Calculated properties

We ran r2SCAN+rVV10 on a 5-atom Ti cluster on monolayer 1T-HfS2 (lowest flat-lying form) and found that its shortest Ti-Ti bond length in the cluster is 2.97 Å, its d_min(S_surf) is 2.25 Å, its net Bader charge of the cluster is 5.22 e, its net Hirshfeld spin moment of the cluster is 3.6 μB and its adhesion energy relative to the free cluster frozen in its supported geometry (positive = bound) is 13.91 eV.